Calculated properties

formula	space group	theory	net spin moment [Bohr magnetons per atom]
ZnCr(BO3)2	R-3, no. 148	r2SCAN+rVV10	0.20
KInGe4Se8S2	I-4, no. 82	r2SCAN+rVV10	0.00